First-principles data

GFN1-xTB (tight binding) predicts that ordered Si0.5Sn0.5 (R3m) has a volume per atom of 27.3 Å^3/atom.
PBE+D3 gives In2Al8P5Sb5 (Cm) (+4.5% uniaxial strain along [010]) a m_h* (harmonic average over directions) of 0.359 m₀.
GGA-PBE predicts that CdPbS2 (P4/mmm) has a DOS within ~0.2 eV of E_F of 0.131 states/eV per atom.
GGA-PBEsol gives La2ScAlO6 (I4/m) (+3% biaxial strain in the (001) plane, other dimensions held) (remark: doubtful) a m_h* (harmonic average over directions) of 1.013 m₀.
GGA-PBE predicts that Sr2SO (P4/mmm) (remark: doubtful: it includes the strain energy of another functional's geometry) has an E_f of -2.20 eV/atom.
rSCAN gives ordered Ga0.875Al0.125Bi (P-4m2) (remark: doubtful) a DOS within ~0.4 eV of E_F of 0.077 states/eV per atom.
GGA-PBEsol gives ScInGa2O6 (scandium indium gallium oxide) (P-3m1) (+1% isotropic strain within the (0001) plane) a strain perpendicular to the (0001) plane of -0.988 %.
GGA-PBE predicts that CsInSeTe (Pmm2) (remark: doubtful: the gap is so narrow that the bands may be crossed or inverted) has a theoretical minimum direct band gap of 0.254 eV.
GGA-PBE gives K3NbO8 (I-42m) a lowest ω_opt(Γ) (< 0 if imaginary) of 31.01 cm⁻¹, a mean high-frequency relative permittivity of 2.681, a polarization-averaged long-wavelength refractive index of 1.637 and a birefringence Δn (n_e − n_o) of -0.007.
GFN1-xTB (tight binding) gives ZrSSe (P3m1) (-1.2% uniaxial strain along [11-20]) (remark: doubtful: it relaxed to a cell whose proportions differ from the given one's by over 8%; without LO-TO splitting) a highest Γ-point phonon frequency of 251 cm⁻¹.
GGA-PBEsol predicts that SnSi2Ge3 (Imm2) (+0.5% uniaxial strain along [001]) has a volume per atom of 23.6 Å^3/atom.
LDA predicts that the Ni-Ag-Sn compound Ni3Ag3Sn2 (Pmm2) (remark: doubtful: it includes the strain energy of another functional's geometry) has an E_f of 0.07 eV/atom.